DFT results

Calculations on gaseous SnH2(OH)2⁻ (doublet, anion of: dihydridodihydroxotin) with ωB97X-D3(BJ) yield a Hirshfeld charge on Sn of 0.10 e, a min. Hirshfeld charge, single terminal H on central Sn of -0.18 e, a highest Hirshfeld atomic charge of a terminal hydrogen bound to the central tin of -0.16 e, a lowest Hirshfeld charge on a single hydroxo ligand of -0.40 e, a highest sum of O and H Hirshfeld charges within one hydroxo ligand of -0.36 e and a Hirshfeld spin density on Sn of 0.59.
Calculations on gaseous SnEt4⁺ (doublet, cation of: tetraethyltin) with ωB97X-D3(BJ) yield a Hirshfeld charge on Sn of 0.61 e, a least positive Hirshfeld charge on one ethyl ligand of 0.02 e, a most positive Hirshfeld charge on one ethyl ligand of 0.32 e, a Hirshfeld spin density on Sn of 0.16, a lowest Hirshfeld spin population on one ethyl ligand of 0.03 and a highest Hirshfeld spin population on one ethyl ligand of 0.74.